Simulation summary

Calculations on the He interstitial in Y₃Pt₄ [R-3] with r2SCAN (remark: in a cell of 14 atoms) yield a binding energy (BE) of one additional He atom of -2.07 eV and a relaxation volume of one He interstitial of 7.6 Å^3. With r2SCAN, we obtain for the He interstitial in KZr₂Ir₂Pt₂AlAs₂ [R-3m] (remark: in a cell of 30 atoms) a binding energy (BE) of one additional He atom of -0.54 eV and a relaxation volume of one He interstitial of 8.7 Å^3. With r2SCAN, we obtain for the He interstitial in RbBaHf₆N₉ [Imm2] a binding energy (BE) of one additional He atom of -0.14 eV, a relaxation volume of one He interstitial of 0.5 Å^3 and a ΔM_tot of the cell on adding one He atom of 0.00 μB. With r2SCAN, we obtain for the He interstitial in LuNi₂Al₃ [P6/mmm] (remark: in a cell of 18 atoms) a binding energy (BE) of one additional He atom of -2.03 eV and a relaxation volume of one He interstitial of 5.8 Å^3.